DFT results

At the PBEsol level, intermetallic MgFeSn4 (I422, #97) shows a magnetic moment of 0.3 Bohr magnetons per atom.

At the PBE level, potassium lithium platinum selenide (KLiPtSe3) (C2/m, #12) shows a magnetic moment of 0.0 Bohr magnetons per atom.